Computed values

Q: What does DFT-PBEsol give for the band of the rock of CH3 bonded to N (the highest in wavenumber of 4 such; one mode per cell) at the reacting site after the step SiMe3(NMe2) → SiMe3* + NMe2* on clean Ge(100)-p(2×2) with buckled dimers (1.3 nm² surface cell) (remark: the product may have lower forms)?
A: The harmonic frequency is 1199 cm-1.

Q: What does r2SCAN+rVV10 give for a single Ir atom adsorbed at a close-packed step of Al(100) (remark: this method missed its lab check on metal adatoms; one such structure, met by chance)?
A: The adsorption energy from the free atom, once it has entered or rearranged the surface is -9.082 eV.